Sn2Ba3SbO9 in P-3m1, no. 164; r2SCAN; incompressibility: 151 GPa
SnTe3O8 in Ia-3, no. 206; r2SCAN; energy separation to the next conduction band at the CBM: 0.45 eV; smallest separation ΔE_min to the next band for near-edge hole states: 0.00 eV; lowest hole effective mass in any crystal direction: 12.09 mₑ; maximum eigenvalue of the hole effective-mass tensor: 12.09 mₑ; energy separation between the VBM and the opposite-spin valence band edge: 0.00 eV; splitting between the top two valence bands at the VBM: 0.00 eV